Computed values

Rh5Ru3 (space group #25) was studied in r²SCAN, where its shear modulus G equals 133 GPa and its Young's modulus E equals 348 GPa. Hg7RuAs8P8 (space group #1) was studied in r²SCAN+rVV10, where its magnetization M equals 0.00 μB/atom. Within r²SCANh, CaMg15C8 (space group F-43m) is found to have an enthalpy of formation of 0.19 eV per atom. Within r²SCAN, Cu2YKO4 (space group #123) is found to have a crystallographic density D_x of 5.09 g/cc, an energy relative to competing phases of 6 meV/atom and an energy of cohesion of 4.91 eV per atom.